The substitutional-interstitial Mg-O pair (Mg on the Ru site) in Ru (space group P6$_3$/mmc, No. 194) (supercell of 96 sites, d$_{pair}$ = 1.84 Å, no host neighbors in common, CN(O–Ru) = 3) was studied in PBEsol on rescaled r²SCAN geometries (remark: not checked against measurements), where its binding energy (positive for attraction) equals 0.814 eV.

Cr single atom on free-standing 1L 1H-MoS$_2$ with an opposite-face S divacancy at minimum separation, at 2% biaxial tensile strain was studied in rev-vdW-DF2 on r²SCAN+rVV10 geometries (remark: the same calculation in r2SCAN+rVV10 missed its lab check), where its adsorption energy at the most stable site, relative to the isolated atom (positive = bound) equals 2.82 eV and its relative energy of the deepest site (zero: adatom on pristine sheet) equals -1.37 eV.

The Mn-C pair (Mn on Ir's site and interstitial C) in Ir (space group Fm-3m) (108-site supercell) was studied in PBEsol on rescaled r²SCAN geometries (remark: not checked against measurements; the functionals find different magnetic states), where its maximum binding energy among the configurations examined (attraction positive) equals 0.380 eV.

single Nb atom on freestanding monolayer 1H-MoTe$_2$ with an O_Te substitutional defect in the upper face was studied in RPBE on r²SCAN+rVV10 geometries (remark: the same calculation in r2SCAN+rVV10 missed its lab check), where its adsorption energy at the most stable site, relative to the isolated atom (positive = bound) equals 4.50 eV and its relative energy of the deepest site (zero: adatom on pristine sheet) equals -2.80 eV.

The complex of substitutional Ru_Al with off-centre F_Al in Al (space group Fm$\bar{3}$m, No. 225) (supercell with 108 lattice sites) was studied in RPBE on rescaled r²SCAN geometries (remark: the same calculation in r2SCAN missed its lab check on indium's pairs in Cu and Ag; may include binding to the vacancy beside F; may not be converged with the k-mesh), where its maximum binding energy among the configurations examined (attraction positive) equals 0.100 eV.

The Co_Cu–F_Cu defect pair in Cu (space group Fm$\bar{3}$m, No. 225) (108-site cell, d = 4.05 Å (sites 3.57 Å apart), no host neighbours in common) was studied in PBEsol on rescaled r²SCAN geometries (remark: the same calculation in r2SCAN missed its lab check on indium's pairs in Cu and Ag), where its binding energy (positive for attraction) equals -0.014 eV.

Within r2SCAN, the substitutional-interstitial Ta-H pair (Ta on the Mo site) in Mo (space group Im$\bar{3}$m, No. 229) (108-site cell, d$_{pair}$ = 1.90 Å, 2 host neighbors in common, CN(H–Mo) = 3) (remark: not checked against measurements) is found to have a binding energy (positive for attraction) of 0.047 eV.

Within PBEsol on rescaled r²SCAN geometries, the substitutional-interstitial Mn-C pair (Mn on the Cu site) in Al$_2$Cu (space group I4/mcm, No. 140) (θ phase, supercell of 96 sites, pair separation 3.99 Å, 1 common host neighbour, C coordinated by 4 Al) (remark: not checked against measurements; the functionals find different magnetic states; may not be converged with the k-mesh) is found to have a binding energy (positive for attraction) of 0.027 eV.

Within r²SCAN+rVV10, one tungsten atom on an unsupported, defect-free monolayer of 1T-PtSe$_2$ (remark: this method missed its lab check; may not be converged; at its deepest site the atom has taken the place of one Pt, which it pushed off) is found to have an adsorption energy at the most stable site, relative to the isolated atom (positive = bound) of 5.49 eV and an E$_f$ at the lowest-energy site (μ_W = bulk W) of 2.87 eV.

Within HSE06+rVV10 on r²SCAN+rVV10 geometries, Hf adatom on free-standing 1L 1H-MoTe$_2$ with one V_Mo point defect (remark: the same calculation in r2SCAN+rVV10 missed its lab check) is found to have an adsorption energy at the most stable site, relative to the isolated atom (positive = bound) of 11.70 eV and a relative energy of the deepest site (zero: adatom on pristine sheet) of -9.49 eV.

one Zr atom on substrate-free monolayer 1H-WS$_2$ with a W-centred vacancy complex that includes all six S neighbours, three from each face was studied in r²SCAN+rVV10 (remark: this method missed its lab check; the empty opening is metastable), where its adsorption energy at the most stable site, relative to the isolated atom (positive = bound) equals 9.07 eV, its saddle-point energy for permeation relative to the free atom equals -8.74 eV, its E$_f$ at the lowest-energy site (μ_Zr = bulk Zr) equals -3.11 eV, its transition-state energy of through-layer migration, bulk zirconium as reference equals -2.78 eV, its relative energy of the deepest site (zero: adatom on pristine sheet) equals -6.84 eV and its saddle-point energy for permeation through the sheet, relative to an adatom on the pristine sheet equals -6.51 eV.

one Br atom on free-standing monolayer h-BN with a four-atom hole (one N and its three neighbours) whose 6 rim atoms each carry one H was studied in RPBE-D3(0) on r²SCAN+rVV10 geometries (remark: barely checked against measurements), where its adsorption energy at the most favorable site (isolated-atom reference, positive if exothermic) equals 0.71 eV, its energy relative to ½ Br$_2$, at its deepest site equals 0.41 eV and its change in adsorption energy from the pristine sheet to the deepest site, negative if more strongly bound equals -0.23 eV.